Computed values

compound; space group; case; functional; remark; result
monoclinic BiSb3Se2Te4; Pm; two-dimensional crystal, 2-layer stack; PBE+D3(BJ); -; calculated electronic band gap 0.41 eV
monoclinic Ag4Pb2SiGeS8; C2; -; LDA; doubtful: it includes the strain energy of another functional's geometry; ΔH_f -0.29 eV per atom